Simulation summary

We ran r²SCAN+rVV10 on an unsupported (001) slab of rutile TiO2 (space group P42/mnm) containing 10 cation layers (2×2 cell, with 2 × (3 O replaced by 2 N) on each face per 84 Å² cell) (remark: not checked against measurements; these methods wrongly put other TiO2 phases below rutile) and found that its excess energy over bulk rutile (P42/mnm) and free NH3 and H2O at 0 K is 932.7 meV per cation.